Computed values

4H-SiC, C<sub>Si</sub>–Mg<sub>Si</sub> center, 4H polytype, charge +1, spin 3/2, on the hexagonal site of Si and the quasi-cubic site of Si, about Cs symmetry, nucleus: C with 3 C at 1.42 to 1.55 Å, part of the defect, 2.71 Å from the atom with the most spin / DD-PBE0 on HSE06 geometries / ¹³C Fermi contact term a: 2.37 MHz / ¹³C anisotropic hyperfine parameter b (A∥ = a + 2b): -0.79 MHz / site spin magnetisation (Voronoi-cell integration): -0.014 electrons
C [Fd-3m, No. 227], Y<sub>C</sub>, charge +2, spin 3/2, about C3v symmetry, nucleus: C with 4 C at 1.52 to 1.55 Å, 2.17 Å from the atom with the most spin, mean of 6 alike / PBEsol on HSE06 geometries (remark: the ground state is unsure) / ¹³C Fermi contact term a: 8.61 MHz / ¹³C anisotropic hyperfine parameter b (A∥ = a + 2b): 1.69 MHz / site spin magnetisation (Voronoi-cell integration): 0.040 electrons